| crystal | system | theory | remark | result |
|---|---|---|---|---|
| vacuum-separated Hf0.5Zr0.5O2 (101) slab containing 5 cation planes and constructed from the tetragonal structure (space group P42/nmc) | indexed with a = 3.6 Å, b = 3.6 Å, c = 5.2 Å, alternating Hf/Zr layers, coverage of 4 H2O per 45 Å² surface cell on each side | one-shot HSE06 on r2SCAN+rVV10 orbitals and geometries | this method missed its lab check; it may have no barrier to the lower form; sensitive to the arrangement of H; only metastable; the k-mesh can miss a band edge | bulk-referenced IP of the surface with the higher vacuum energy 6.50 eV; ionization energy from the bulk VBM at the surface with the lower vacuum level 6.47 eV |
| the reaction MoF6* → MoF5* + F* on Si-terminated tetragonal MoSi2(112) precovered with 16.9 Si per nm² | 1.24 nm² cell | r2SCAN+rVV10//rev-vdW-DF2 | the same calculation in rev-vdW-DF2 missed its lab check on clean surfaces' barriers; the layer has a lower arrangement that the search missed; the surface itself rearranges; counts from the reactant's rearranged layer; only an estimate, as no saddle converged; further bonds break past the saddle | E_TS − E(gas-phase reactant) -2.81 eV |
| ferroelectric Pca2_1 Hf0.5Zr0.5O2(001) film sandwiched between W(110) electrodes under short-circuit conditions | 8 cation planes thick, ordered alloy, bcc W strained to fit the film, abrupt single-domain model, polarization counted from cubic fluorite, with 1/2 F added for each outermost cation at its top interface, polarized away from the top interface, planes counted from the interface that the polarization points away from | r2SCAN+rVV10 | not checked against measurements | avg. cation Bader charge, cation plane no. 1 2.58 e; avg. cation Bader charge, cation plane no. 2 2.67 e; avg. cation Bader charge, cation plane no. 3 2.67 e; avg. cation Bader charge, cation plane no. 4 2.67 e; avg. cation Bader charge, cation plane no. 5 2.67 e; avg. cation Bader charge, cation plane no. 6 2.67 e |
| gaseous Ru(CO)4(PH3) | name: tetracarbonyl(phosphine)ruthenium | PBE0-D3(BJ)//ωB97X-D3(BJ) | not checked against measurements; the ion is at best metastable | adiabatic electron affinity 0.52 eV; E(neutral) − E(anion) at the anion's equilibrium geometry 1.77 eV |
| pristine Pt(111) | reaction Hf(NMe2)4 → C8H23HfN4* + H* (by C-H scission; Hf(NMe2)4 = tetrakis(dimethylamido)hafnium) at a full inhibitor layer of aniline (bound by aniline → aniline*; 1.8 per nm²), less one molecule per cell,, 1.67 nm² periodic slab, gas held at 10 Pa | transition-state theory on r2SCAN+rVV10 | not checked against measurements; assumes that the H is carried off; with estimated vibrations | log10 of the site-normalised net rate (s⁻¹) at 150 °C, parallel reactions not considered 1.3; log10 of the site-normalised net rate (s⁻¹) at 250 °C, parallel reactions not considered 3.4; log10 of the site-normalised net rate (s⁻¹) at 350 °C, parallel reactions not considered 4.0 |
| one F atom replacing one O atom in amorphous In-Ga oxide (In:Ga atomic ratio 3:1) | oxygen site, original nearest neighbors: Ga 1.91 Å, In 2.20 Å, In 2.21 Å, In 2.33 Å | r2SCAN | a learned potential made the glass; not checked against measurements; one site in one model; in a larger cell the conduction band may take its electrons | trap depth E_c − E_t (1+/1-) -1.02 eV |
| amorphous Al2O3 film surface with an areal OH density of 7.2/nm² | reaction O-H* + SiMe(NMe2)3 → O-SiMe(NMe2)2* + HNMe2 (SiMe(NMe2)3 = tris(dimethylamino)(methyl)silane), 1.11 nm² of surface per supercell | rev-vdW-DF2//r2SCAN+rVV10 | not checked against measurements; one patch of a glass that a learned potential made; the slab has a lower form | ΔE_r for non-interacting reactants going to non-interacting products -0.99 eV |
| splitting of a free SiFClBr2 molecule into neutral SiFClBr and Br fragments | - | B2GP-PLYP-D3(BJ)//ωB97X-D3(BJ) | not checked against measurements | bond dissociation energy at 0 K 3.93 eV |
| *SiH3N(C(CH3)(NCH3))(CH3) → *Me-amd + *SiH3 on RuSi(110) (CsCl type, Ru/Si-term.) | Me-amd: N,N'-dimethylacetamidinate | rev-vdW-DF2 | this method missed its lab check; it probably has a faster way to split | activation energy from the adsorbed reactant 0.68 eV; E_TS − E(gas-phase reactant) -1.61 eV |
| gas-phase dissociation InMeI → InMe + I | - | ωB97M-V//ωB97X-D3(BJ) | not checked against measurements | bond dissociation energy at 0 K 1.59 eV |
| gas-phase dissociative ionization e⁻ + Ir(Me-amd)(CO) → Ir(CO) + Me-amd⁺ (rearranged) + 2 e⁻ | Me-amd: N,N'-dimethylacetamidinato | B2GP-PLYP-D3(BJ)//ωB97X-D3(BJ) | not checked against measurements | thermochemical threshold at 0 K 11.86 eV |
| Si44N62H26 model of a-SiN:H with 20% hydrogen content | reaction Si-N + HBr → Si-Br + H-N of one molecule with one Si-N bond, at one 1.79 Å bond picked for a low transition state, with the attacked Si bonded to 1 H and 3 N, and the leaving N to 1 H and 2 Si at angles of 119° and 126° to the bond | PBE0-D3(BJ) on r2SCAN+rVV10 geometries | the same calculation in r2SCAN+rVV10 missed its lab check on reaction energies; the glass is a bond-switching model; the molecule falls apart with no barrier; the attacked bond doesn't fully break; includes a lasting rearrangement of the glass | reaction energy relative to the gas-phase molecule and the pristine glass (negative = exothermic) -0.95 eV |
| bare Cu(111) surface | Cl atom (bonded to 3 Cu of the surface) of reacted SiHCl3 (split into Cl2HSi (on Cu) and Cl (on Cu)), areal coverage of 1.14 per square nanometer | r2SCAN on r2SCAN+rVV10 geometries | other products may be lower | net Bader charge of the chlorine atom in the ground state -0.54 e; Bader charge on core-ionised Cl, counting the hole's positive charge -0.03 e; Bader electron gain ΔN of the adsorbate in response to core ionization (overestimates the transferred charge) 0.56 |
| F on O's site in amorphous Ga-Zn oxide (Ga:Zn = 5:1) | at an O site originally bonded to Ga at 1.83 Å, Ga at 1.84 Å, Ga at 1.92 Å | HSE06 (relaxed in HSE06) | a learned potential made the glass; not checked against measurements; one site in one model; the ion has left its site, so it's more like an interstitial near a neutral vacancy | trap depth E_c − E_t (1+/1-) 0.25 eV |
| CF4 on fluorinated monoclinic ZrO2(-111) with 18.0 F/nm² | molecular adsorption, coverage 0.75 nm⁻² | HSE06-D3//r2SCAN+rVV10 | not checked against measurements; the surface is metastable, as it has a lower form | E_ad (negative values indicate attraction to the surface) -0.20 eV |
| amorphous In-Ga-Zn oxide (In:Ga:Zn = 10:1:1) | In atom (bonded to 6 O; 3.66 Å from the defect) at an O vacancy (charge +2; the missing O was bonded to 2 In, 1 Ga and 1 Zn; nearest metals Zn at 1.9 Å, In at 2.3 Å, In at 2.5 Å, Ga at 2.5 Å and Ga at 3.6 Å) | r2SCAN | not checked against measurements; a learned potential made the glass; without the cell's charged background, about 0.2 eV higher per unit of positive charge; with the core hole its sign may differ | initial-state In 1s core-level binding energy shift relative to the In average in the defect-free film 0.00 eV; initial-state contribution to the In 1s binding energy shift, referenced to the same atom with no defect present 0.06 eV |